DFT results

r2SCAN+rVV10 gives the band of the bend of OH bonded to Si (mixed with the Si-O stretch of OH bonded to Si; motion of the slab's own bonds; the lower in wavenumber of 2 such; one mode per cell) at the reacting site before the step O-H* + SiCl4 → O-SiCl3* + HCl on a-SiO₂ with 4.1 surface OH sites per nm² (supercell cross-section 1.5 nm²) (remark: not checked against measurements; one small patch, and a learned potential made the glass; less sure, as it couples to atoms that were held) an infrared intensity (per cell, field normal to the surface) of 20 km/mol.
GGA-PBEsol predicts that the band of the Ge-H stretch of GeH bonded to three Si (one mode per cell) at the reacting site after the step H* + H* → H2(g) (with one atom from each of two neighbouring top atoms that aren't dimerised (SiH-H and GeH-H); each site atom also has an outer H) on H-covered Si(001)-2×1 (2.4 nm² cell) (remark: not checked against measurements; the product may have lower forms) has an infrared intensity (per cell, field normal to the surface) of 20 km/mol.